Simulation summary

Mn$_2$SrO$_6$ (P$\bar{3}$1m) by r2SCAN+U => magnetic moment 0.44 μB/atom
NpKRb$_2$F$_6$ (P2$_1$/c) by DFT (r2SCAN) => magnetic moment 0.40 μB/atom
Cu$_2$GdLiF$_8$ (I222) by DFT (r2SCAN) => magnetic moment 0.42 μB/atom
AgPdLa$_6$ (I4/mmm) by DFT (r2SCAN) => magnetic moment 0.00 μB/atom
EuMnI4 (P2/m) by r2SCAN+U+rVV10 => magnetic moment 0.00 μB/atom
MnK$_2$Se$_2$S (P$\bar{1}$) by r2SCAN+rVV10 => magnetic moment 0.00 μB/atom
SrYCu2O5 (P4/mmm) by DFT (r2SCAN) => magnetic moment 0.00 μB/atom
La2CoGa6 (Fm-3m) by DFT (r2SCAN) => magnetic moment 0.00 μB/atom
InPdF$_6$ (P$\bar{1}$) by DFT (r2SCAN) => magnetic moment 0.00 μB/atom
Sn$_3$Np (Pm$\bar{3}$m) by DFT (r2SCAN) => magnetic moment 0.00 μB/atom
ZnPt2RhO6 (Cmmm) by DFT (r2SCAN) => magnetic moment 0.04 μB/atom
Fe$_3$Sr$_2$O$_3$Se$_2$ (Pbam) by DFT (r2SCAN) => magnetic moment 0.00 μB/atom
K2PaU2S6 (C2/m) by r2SCAN+rVV10 => magnetic moment 0.64 μB/atom
Eu$_2$B$_5$O$_9$(OH)·H$_2$O (P1) by DFT (r2SCAN) => magnetic moment 0.67 μB/atom
Pd$_6$NiCo$_2$ (Fmmm) by DFT (r2SCAN) => magnetic moment 0.78 μB/atom
Hf$_3$UNa$_4$S$_8$ (R$\bar{3}$m) by DFT (r2SCAN) => magnetic moment 0.00 μB/atom
PtPd$_2$Co$_2$ (Immm) by DFT (r2SCAN) => magnetic moment 1.04 μB/atom
PbAg$_2$Cs$_3$Cl$_9$ (P$\bar{3}$m1) by r2SCAN+rVV10 => magnetic moment 0.00 μB/atom
TaAg$_2$F$_8$ (C2/m) by r2SCAN+rVV10 => magnetic moment 0.09 μB/atom
AlNiON (P4/nmm) by DFT (r2SCAN) => magnetic moment 0.00 μB/atom
VNbS$_2$ (Pnma) by DFT (r2SCAN) => magnetic moment 0.00 μB/atom
Np$_3$BiK$_4$O$_{12}$ (C2/m) by DFT (r2SCAN) => magnetic moment 0.00 μB/atom
trigonal PuNa2Rb3F9 (P-3m1, #164) by DFT (r2SCAN) => magnetic moment 0.27 μB/atom
HfCo$_2$Si (Cmcm) by DFT (r2SCAN) => magnetic moment 0.00 μB/atom